Calculated properties

compound  space group  system  functional  result
InGaAsSb  R3m, rhombohedral  (11-20) surface, t_film = 6.5 Å  CHGNet 0.3.0 (machine-learned potential)  surface energy 0.18 J/m2
CaC2-I  I4/mmm  (110) surface, 13.5 Å film  PBEsol+D3  electron affinity 3.60 eV
Al4SbAs3  P-43m  -  DFT-PBE  hole mass (harmonic mean over directions) 0.192 m_e; shear modulus (Hill average) 36.37 GPa; Young's modulus (Hill average) 91.25 GPa; highest zone-centre vibration of the computed cell 376.1 cm⁻¹; energy of mixing from AlAs and AlSb in the F-43m structure 26.58 meV/atom
ZrTa2C3  P-3m1, trigonal  (10-10) surface, t_film = 8.3 Å  DFT-PBEsol  density of states within about 0.2 eV of the Fermi level 0.339 states/eV per atom